First-principles data

* a single Rh adatom at an A step (with a square microfacet) of Rh(111): r²SCAN+rVV10 (remark: this method missed its lab check on metal adatoms; the slab's magnetism may be an artefact) energy change on adsorbing a free atom at the step's foot (negative if bound) -5.431 eV
* a single Mo adatom at a close-packed step of Cu(100): r²SCAN+rVV10 (remark: this method missed its lab check on metal adatoms; the adatom is metastable, as it's lower once it enters or rearranges the surface) energy change on adsorbing a free atom at the step's foot (negative if bound) -3.304 eV
* Ru monomer at a triangular-microfacet B step of Ru(0001) with every third edge atom replaced by Bi: r²SCAN+rVV10 (remark: this method missed its lab check on metal adatoms; the adatom is metastable, as it's lower once it enters or rearranges the surface; the program warned about an electronic state; functionals disagree on its spin; the slab's magnetism may be an artefact; the added element's arrangement is assumed) energy change on adsorbing a free atom at the step's foot (negative if bound) -5.817 eV
* single Ir adatom at a B-type step on Ir(111) with Ge in every other edge site: PBEsol (remark: the same calculation in r2SCAN+rVV10 missed its lab check on metal adatoms; the adatom is metastable, as it's lower once it enters or rearranges the surface; the added element's arrangement is assumed) energy change on adsorbing a free atom at the step's foot (negative if bound) -7.205 eV